| formula | symmetry | functional | remark | mh* (harmonic average over directions) [m0] |
|---|---|---|---|---|
| ordered RbCuS0.5Te0.5 | Amm2 | EV93 | doubtful | 0.720 |